First-principles data

At the DFT-PBEsol level, FeAgLiTe2 (C2/m) (remark: not the ground state) shows a shortest bond length from Li to its first coordination sphere of 2.683 Å and a maximum distance from Li to its first-shell neighbors of 2.683 Å.
At the DFT (r2SCAN) level, Li6SbBi (R-3m) ((0001)-plane biaxial strain: +1%) (remark: doubtful) shows a shortest bond length from Li to its first coordination sphere of 2.836 Å and a maximum distance from Li to its first-shell neighbors of 2.896 Å.
According to DFT-PBEsol, NbLiO3 (C2/m) has a shortest bond length from Li to its first coordination sphere of 2.037 Å and a maximum distance from Li to its first-shell neighbors of 2.074 Å.
According to DFT-PBEsol, LiScAs2O7 (C2) has a shortest bond length from Li to its first coordination sphere of 2.084 Å and a maximum distance from Li to its first-shell neighbors of 2.167 Å.
At the DFT (r2SCAN) level, LiBO2 (P21/c) shows a shortest bond length from Li to its first coordination sphere of 1.925 Å and a maximum distance from Li to its first-shell neighbors of 1.977 Å.
According to PBE+D3(BJ), Li2P3 (C2/m) has a shortest bond length from Li to its first coordination sphere of 2.334 Å and a maximum distance from Li to its first-shell neighbors of 2.550 Å.
At the DFT (r2SCAN) level, NbTaLi2O6 (C2) shows a shortest bond length from Li to its first coordination sphere of 2.049 Å and a maximum distance from Li to its first-shell neighbors of 2.090 Å.